Compound; Symmetry; System; Method; Remark; Result
CeNi9Si2; I41/amd; neutral Ni vacancy (12-fold site), 24-atom cell; hybrid DFT (HSE06); -; DOS near EF (about ±0.4 eV) 0.536 states/eV per atom
scandium rhodium silicide (ScRhSi3); Cmmm, no. 65; Pt(Rh) defect, 25% Pt doping; BLYP; -; DOS near EF (about ±0.4 eV) 0.388 states/eV per atom
Ca2Zn7Al; P-4m2; La substituting for Ca, 1 in 8; r2SCAN+SOC; -; DOS near EF (about ±0.4 eV) 0.415 states/eV per atom
intermetallic Ni3Cu; Imm2, no. 44; -; DFT (PBEsol); -; "DOS near EF (about ±0.4 eV) 1.398 states/eV per atom; spin polarization P close to the Fermi level -52.78 %; max. atomic spin moment ms 0.531 μ_B"
Zr6CN2; P-31m; neutral C interstitial, 27-atom cell; TM; -; DOS near EF (about ±0.4 eV) 0.635 states/eV per atom
TiAl3; I4/mmm; Cd substituting for Ti (site 2 of 2), 25% Cd; hybrid DFT (HSE06); -; DOS near EF (about ±0.4 eV) 0.363 states/eV per atom
gold tin antimonide (AuSnSb); P2_13, no. 198; -; rMS-RPBEl; -; DOS near EF (about ±0.4 eV) 0.368 states/eV per atom
MgCu3Zn9; P-1; neutral Mg-on-Zn antisite (14-fold site), 26-atom cell; HSEsol; -; DOS near EF (about ±0.4 eV) 0.238 states/eV per atom
intermetallic HfIr2Zn; Fm-3m, no. 225; V(Ir) (q = 0) defect, cell size N_atoms = 32; DFT (PBEsol); -; DOS near EF (about ±0.4 eV) 0.258 states/eV per atom
scandium selenide (Sc5Se8); C2/m, no. 12; Sc(i) (q = 0) defect, cell size N_atoms = 26; DFT (PBEsol); -; DOS near EF (about ±0.4 eV) 0.265 states/eV per atom
lanthanum copper oxide (LaCuO3); R-3c, no. 167; Mg(La) defect, 12.5% Mg doping; AM05; doubtful; DOS near EF (about ±0.4 eV) 0.281 states/eV per atom
yttrium tin antimonide (Y2Sn3Sb); I4_1/amd, no. 141; -; OFR2; -; DOS near EF (about ±0.4 eV) 0.373 states/eV per atom
tungsten phosphide (W2P3); C2/m, no. 12; -; hybrid DFT (HSE06); -; DOS near EF (about ±0.4 eV) 0.258 states/eV per atom
intermetallic ZrRhAl5; P4/mmm, no. 123; -; DFT-LDA; -; DOS near EF (about ±0.4 eV) 0.326 states/eV per atom
intermetallic SrPt3Al2; P6/mmm, no. 191; -; DFT (r2SCAN); -; DOS near EF (about ±0.4 eV) 0.283 states/eV per atom
intermetallic ScRh2Pt2In3; Cm, no. 8; -; r2SCAN+SOC; doubtful: the cells may differ in a second way, such as a distortion that only some of them made, so their differences needn't come from the stated change; DOS near EF (about ±0.4 eV) 0.371 states/eV per atom
CuTi2Bi3; P-4m2; neutral Cu-on-Bi antisite (8-fold site), 24-atom cell; rMS-RPBEl; -; DOS near EF (about ±0.4 eV) 0.803 states/eV per atom
neodymium aluminum hydride (NdAlH6); R-3m, no. 166; -; SCAN+rVV10; -; "DOS near EF (about ±0.4 eV) 0.355 states/eV per atom; spin polarization P close to the Fermi level 99.30 %; max. atomic spin moment ms 2.652 μ_B"
barium niobium oxide (BaNb4O6); P4/mmm, no. 123; -; TM; -; DOS near EF (about ±0.4 eV) 0.260 states/eV per atom
Cu2Sb-type MnAlGe; P4/nmm; Fe substituting for Al, 1 in 8; DFT-LDA; -; "DOS near EF (about ±0.4 eV) 0.513 states/eV per atom; spin polarization P close to the Fermi level -6.63 %; total spin moment per cell 20.31 μ_B; max. atomic spin moment ms 2.694 μ_B"
intermetallic CaNbRh; P4/nmm, no. 129; -; DFT-LDA; -; DOS near EF (about ±0.4 eV) 0.760 states/eV per atom
intermetallic CaYAgIn; F-43m, no. 216; Ag(Ca) (q = 0) defect, cell size N_atoms = 32; DFT (r2SCAN); -; DOS near EF (about ±0.4 eV) 0.494 states/eV per atom
Nb2W2Mo3C7; P3m1; P substituting for C (site 1 of 7), 4.76% P; SCAN+rVV10; -; DOS near EF (about ±0.4 eV) 0.331 states/eV per atom
intermetallic Nb2V3Fe; R-3m, no. 166; Os(Fe) defect, 1 out of 4; HSEsol; -; DOS near EF (about ±0.4 eV) 0.543 states/eV per atom
La3TiAlS7; P63; Br substituting for S (site 3 of 3), 1 in 14; DFT (r2SCAN); -; "DOS near EF (about ±0.4 eV) 0.099 states/eV per atom; total spin moment per cell 5 μ_B; max. atomic spin moment ms 1.516 μ_B"
Ni12P5; P-1; -; r2SCAN+rVV10; -; DOS near EF (about ±0.4 eV) 0.528 states/eV per atom
intermetallic Ru5Pt3; Cmm2, no. 35; V(Ru) (q = 0) defect (next to 4 Pt and 8 Ru), cell size N_atoms = 32; r2SCAN+SOC; -; DOS near EF (about ±0.4 eV) 1.141 states/eV per atom
vanadium germanide (V10Ge7); P-31m, no. 162; Al(Ge) defect (6-fold site), 7.14% Al doping; DFT-LDA; -; DOS near EF (about ±0.4 eV) 0.823 states/eV per atom
magnesium lanthanum nickel germanide (MgLa2Ni4Ge3); P-4m2, no. 115; V(Ge) (q = 0) defect (4-fold site), cell size N_atoms = 30; DFT (r2SCAN); -; DOS near EF (about ±0.4 eV) 0.739 states/eV per atom
intermetallic UPdGa; P-62m, no. 189; -; DFT (PBEsol); -; "DOS near EF (about ±0.4 eV) 1.872 states/eV per atom; spin polarization P close to the Fermi level 66.17 %; max. atomic spin moment ms 1.822 μ_B"
intermetallic Pt2Pd; I4/mmm, no. 139; -; HSE12; -; DOS near EF (about ±0.4 eV) 1.010 states/eV per atom
Ga4Se3S2; C2/m, no. 12; -; DFT (r2SCAN); -; DOS near EF (about ±0.4 eV) 0.199 states/eV per atom